When the reaction O-H* + Ir(MeCp)(chd) → O-Ir(chd)* + MeCpH (Ir(MeCp)(chd) = (1,3-cyclohexadiene)(methylcyclopentadienyl)iridium) on amorphous SiO2 film surface with an areal OH density of 4.1/nm² (1.45 nm² cell) is calculated with optB88-vdW//r2SCAN+rVV10 (remark: r2SCAN+rVV10 missed its lab check on barriers; a lower path may exist; one patch of a glass that a learned potential made; the slab has a lower form), the reaction barrier from the adsorbed state is 1.67 eV and the E_TS − E(separated reactants) is 0.37 eV. We ran transition-state theory on optB88-vdW//r2SCAN+rVV10 on the reaction [C8H18O3P]* + Ru(tmm)(CO)3 → [C8H18O3P]Ru(tmm)(CO)2* + CO (Ru(tmm)(CO)3 = tricarbonyl(trimethylenemethane)ruthenium) at a full inhibitor layer of octylphosphonic acid (bound by OctPO3H2 → PC8H18O3* + ½ H2; 5.7 per nm²), less one molecule per cell, on bare Ru(0001) surface (1.57 nm² cell, gas at 10 Pa) (remark: not checked against measurements; from a constrained structure, not a true saddle; the reference layer relaxed to a lower form; with estimated vibrations) and found that its log10 of the rate constant from the adsorbed state in s⁻¹ at 250 °C is -32.7. When MoCl5 adsorbed on a full inhibitor layer of butylsilane (bound by SiH3(nBu) → SiC4H11* + ½ H2; 4.7 per nm²) on bare W(110) surface (1.48 nm² cell) is calculated with r2SCAN+rVV10 (remark: the adsorbed precursor is ionized, so this holds only at about one per cell), the d_min(Cl_molecule–H_inhibitor) is 2.79 Å, the h(Mo) of the precursor above the uppermost heavy atom of the unperturbed layer is 2.0 Å and the net charge of the adsorbed molecule by Bader charge analysis is -0.58 e. We ran rev-vdW-DF2//r2SCAN+rVV10 on the reaction [C5H7O2]* + Ru(cymene)(chd) → [C5H7O2]Ru(cymene)* + chd (Ru(cymene)(chd) = (1,3-cyclohexadiene)(p-cymene)ruthenium) at a full inhibitor layer of acetylacetone (enol) (bound by Hacac → C5H7O2* + ½ H2; 3.4 per nm²), less one molecule per cell, on TiN (100), bare (1.78 nm² cell) (remark: not checked against measurements; a higher saddle may lie on the way; from a constrained structure, not a true saddle) and found that its E_TS − E(separated reactants) is 2.45 eV. We ran transition-state theory on HSE06-D3(BJ)//r2SCAN+rVV10 on the reaction Ru(dmbd)(CO)3 → RuC9H10O3* (in which its C bonds to the surface's O; Ru(dmbd)(CO)3 = tricarbonyl(2,3-dimethylbutadiene)ruthenium) on bare amorphous HfO2 (1.19 nm² cell, gas at 10 Pa) (remark: r2SCAN+rVV10 missed its lab check on sticking probabilities; one patch of a glass that a learned potential made) and found that its Arrhenius activation energy E_a with the adsorbed state as initial state, T = 250 °C is 0.69 eV, its log10 of the rate constant from the adsorbed state in s⁻¹ at 250 °C is 5.1, its decadic logarithm of the reverse reaction rate constant, k in s⁻¹, at 250 °C is 4.5 and its log10 of the forward turnover frequency in s⁻¹ at 250 °C, neglecting the reverse reaction is 2.5. We ran transition-state theory on optB88-vdW//r2SCAN+rVV10 on tetrakis(dimethylamido)hafnium adsorbed on a full inhibitor layer of aniline (bound by aniline → C6H6N* + ½ H2; 3.7 per nm²), less one molecule per cell, on bare Cu(110) surface (1.08 nm² cell, gas at 10 Pa) (remark: not checked against measurements; with estimated vibrations) and found that its log10 θ_eq of the intact molecule at 250 °C, neglecting reactions is -4.2. We ran transition-state theory on rev-vdW-DF2//r2SCAN+rVV10 on the reaction MoO2Cl2 → MoOCl2(H)* + O* (in which the surface's Si-Ge bond parts, with what it took from the surface in brackets, with further changes of bonds) on Si0.5Ge0.5(100) surface with each dimer's Si bearing OH and its Ge bearing H, on alternate sides of the dimer row (1.22 nm² cell, gas at 10 Pa) (remark: this method missed its lab check on sticking probabilities; a lower, reacted state exists; one random arrangement of the alloy; other bonds change too; the product can fall back, so it assumes a further step that takes 1 s; with estimated vibrations) and found that its lg(r_net / s⁻¹) per site, competing pathways excluded, T = 150 °C is -2.4, its lg(r_net / s⁻¹) per site, competing pathways excluded, T = 250 °C is -2.3, its lg(r_net / s⁻¹) per site, competing pathways excluded, T = 350 °C is -3.5 and its lg(r_net / s⁻¹) per site, competing pathways excluded, T = 450 °C is -5.0. We ran transition-state theory on optB88-vdW//r2SCAN+rVV10 on the reaction Si-H* + MoCl5 → Si-MoCl4* + HCl on (110)-oriented silicon terminated with one hydrogen per topmost surface atom (1.25 nm² cell, gas at 10 Pa) (remark: not checked against measurements) and found that its Arrhenius activation energy for desorption of the gaseous product at 250 °C is 0.14 eV and its 250 °C desorption rate constant of the gaseous product, as log10(k/s⁻¹) is 12.4. When H2 adsorbed on a full inhibitor layer of trimethylamine (bound by NMe3 → C3H8N* + ½ H2; 3.3 per nm²) on bare Mo(110) surface (1.54 nm² cell) is calculated with optB88-vdW//r2SCAN+rVV10 (remark: r2SCAN+rVV10 missed its lab check on layers' densities and losses), the molecular adsorption energy (negative if bound) is -0.13 eV. We ran rev-vdW-DF2//r2SCAN+rVV10 on the reaction [C2H4S2]H* + Ru(EtCp)2 → [C2H4S2]Ru(EtCp)* + EtCpH (Ru(EtCp)2 = bis(ethylcyclopentadienyl)ruthenium) at a full inhibitor layer of 1,2-ethanedithiol (bound by ethanedithiol + NH2* → C2H5S2* + NH3; 3.4 per nm²), less one molecule per cell, on a-Si3N4 surface bearing 4.3 NH2 groups and 4.3 NH groups per nm² (1.16 nm² cell) (remark: not checked against measurements; a lower path may exist; its edge-sharing tetrahedra may be unusually reactive; one patch of a glass that a learned potential made; the reference layer relaxed to a lower form; the slab has a lower form) and found that its E_TS − E(separated reactants) is 0.85 eV and its reaction barrier from the adsorbed state is 1.63 eV. We ran transition-state theory on optB88-vdW//r2SCAN+rVV10 on WCl5 adsorbed on a full inhibitor layer of bis(dimethylamino)dimethylsilane (bound by SiMe2(NMe2)2 + H* → SiC4H12N* + C2H7N; 1.8 per nm²) on amorphous Al2O3 film surface with an areal OH density of 7.2/nm² (1.11 nm² cell) (remark: not checked against measurements; it binds more strongly between the inhibitors; one patch of a glass that a learned potential made; rates may be too high at low temperature; the slab has a lower form; with estimated vibrations) and found that its Arrhenius activation energy E_a,des for desorption of the intact molecule, T = 400 °C is 1.03 eV, its decadic logarithm of the molecular desorption rate constant in s⁻¹ at 250 °C is 8.7, its decadic logarithm of the molecular desorption rate constant in s⁻¹ at 400 °C is 11.0 and its decadic logarithm of the molecular desorption rate constant in s⁻¹ at 550 °C is 12.4. When the reaction [C4H9O3P]H* + Hf(NMe2)4 → [C4H9O3P]Hf(NMe2)3* + HNMe2 (Hf(NMe2)4 = tetrakis(dimethylamido)hafnium) at a full inhibitor layer of butylphosphonic acid (bound by BuPO3H2 → PC4H10O3* + ½ H2; 4.8 per nm²) on bare Pt(111) surface (1.67 nm² cell, gas at 10 Pa) is calculated with transition-state theory on optB88-vdW//r2SCAN+rVV10 (remark: not checked against measurements; a chelated product may be lower; an upper limit; with estimated vibrations), the Arrhenius activation energy for desorption of the gaseous product at 250 °C is 0.74 eV and the 250 °C desorption rate constant of the gaseous product, as log10(k/s⁻¹) is 10.3. When the reaction Hf(NMe2)4 → C8H23HfN4* + H* (by C-H scission; Hf(NMe2)4 = tetrakis(dimethylamido)hafnium) on NiSi(010) without adsorbates, in the Pnma convention that takes b as the shortest axis (1.13 nm² cell) is calculated with optB88-vdW//r2SCAN+rVV10 (remark: r2SCAN+rVV10 missed its lab check on barriers; crowded by its periodic images; the slab has a lower form), the reaction barrier from the adsorbed state is 1.57 eV and the E_TS − E(separated reactants) is -1.57 eV. When the reaction CoCp2 → Co(C5H5)* + C5H5* (CoCp2 = bis(cyclopentadienyl)cobalt) at a full inhibitor layer of acetic acid (bound by AcOH → C2H3O2* + ½ H2; 6.8 per nm²) on bare Co(0001) surface (1.47 nm² cell, gas at 10 Pa) is calculated with transition-state theory on optB88-vdW//r2SCAN+rVV10 (remark: not checked against measurements; a structure isn't fully relaxed; a surface atom is drawn up, over an unknown barrier; from a constrained structure, not a true saddle; its electronic state is in doubt; with estimated vibrations), the log10 of the rate constant from the adsorbed state in s⁻¹ at 250 °C is -27.6. When the reaction C5H13O3Si* + H2 → C5H14O3Si + H* at a full inhibitor layer of trimethoxy(propyl)silane (bound by Si(nPr)(OMe)3 + H* → SiC5H13O2* + CH4O; 2.0 per nm²) on OH-terminated a-WO3 (4.1 OH/nm²) as a model for tungsten native oxide (1.46 nm² cell, gas at 10 Pa) is calculated with transition-state theory on rev-vdW-DF2//r2SCAN+rVV10 (remark: r2SCAN+rVV10 missed its lab check on layers' densities and losses; one patch of a glass that a learned potential made; the adsorbed and transition states count from slightly different forms of the surface; the reference surface relaxed to a lower form), the lg(r_net / s⁻¹) per site, competing pathways excluded, T = 150 °C is -21.8, the lg(r_net / s⁻¹) per site, competing pathways excluded, T = 250 °C is -17.1, the lg(r_net / s⁻¹) per site, competing pathways excluded, T = 350 °C is -14.0 and the lg(r_net / s⁻¹) per site, competing pathways excluded, T = 450 °C is -11.7.